Simulation summary

Task: estimate the hybrid DFT (HSE06) result for Cr on the Zr site (Cr(Zr)) in monoclinic zirconia (P21/c, monoclinic) (charge -1, spin 3/2, about C1 symmetry, nucleus: Cr with 6 O at 1.93 to 2.23 Å, part of the defect and with the most spin) (remark: transition-metal guests' couplings missed their lab check; the orbital term is left out, and may be large).
Answer: weakest principal component of the chromium-53 hyperfine interaction 29.2 MHz, ⁵³Cr principal hyperfine coupling constant (intermediate in magnitude) 32.3 MHz, strongest principal component of the chromium-53 hyperfine interaction 33.3 MHz and core-polarisation term in a_iso(⁵³Cr) 55.7 MHz

Task: estimate the hybrid DFT (HSE06) result for Cr on the Sn site (Cr(Sn)) in rutile tin dioxide (charge +1, spin 1/2, about D2h symmetry, nucleus: Cr with 6 O at 1.89 to 1.90 Å, part of the defect and with the most spin) (remark: transition-metal guests' couplings missed their lab check; the ground state is unsure; the orbital term is left out, and may be large).
Answer: weakest principal component of the chromium-53 hyperfine interaction 0.34 MHz, ⁵³Cr principal hyperfine coupling constant (intermediate in magnitude) 11.1 MHz, strongest principal component of the chromium-53 hyperfine interaction 80.6 MHz and core-polarisation term in a_iso(⁵³Cr) 76.9 MHz